Simulation summary

formula	symmetry	system	theory	result
boron nitride	#42	two-dimensional (2D) nanosheet, 1 layer thick	rev-vdW-DF2	hole effective mass m_h* harmonically averaged over directions 0.648 m_e
Li2SiGeO5	Cc	-	SevenNet-0+D3(BJ) (machine-learned potential)	bulk modulus K 71 GPa
dicalcium silicide	#225	(111) face, 8.3 Å slab	PET-OMAD-S (machine-learned potential)	specific surface energy 0.48 J/m2
IrAl3	#194	(11-20) face, 8.6 Å slab	PBE	⟨d_NN⟩ 2.504 Å; z_max − z_min of the slab's atomic positions 6.700 Å; shortest nearest-neighbor distance 2.399 Å